compound; symmetry; case; theory; result
orthorhombic O6PdPt2Sr; Cmmm, #65; Bi substituting for Pd (Bi_Pd), 1 in every 4 substituted; r2SCAN; "lattice parameter a 7.385 Å; b-axis lattice constant 10.51 Å; c-axis lattice parameter 3.259 Å; average distance from the dopant site to its 4 nearest neighbors 2.208 Å; relative change in volume per atom 2.709 %"
orthorhombic Ge6Sn; Imm2, #44; As substituting for Ge (As_Ge) (site 2 of 7), 1 in every 24 substituted; r2SCAN; "lattice parameter a 4.133 Å; b-axis lattice constant 28.88 Å; c-axis lattice parameter 5.805 Å; average distance from the dopant site to its 4 nearest neighbors 2.519 Å; relative change in volume per atom 1.107 %"
monoclinic C3SiTa3Ti; Cm, #8; -; PBEsol; "lattice parameter a 9.960 Å; b-axis lattice constant 3.047 Å; c-axis lattice parameter 6.953 Å; crystallographic density Dx 10.63 g/cm³; average nearest-neighbor distance 2.192 Å; conventional-cell β 104.2 °"
tetragonal Pt2RhZn4; I4/mmm, #139; Al substituting for Zn (Al_Zn), 6.25% Al substitution; r2SCAN; "lattice parameter a 5.802 Å; c-axis lattice parameter 6.335 Å; average distance from the dopant site to its 12 nearest neighbors 2.783 Å; relative change in volume per atom 0.028 %"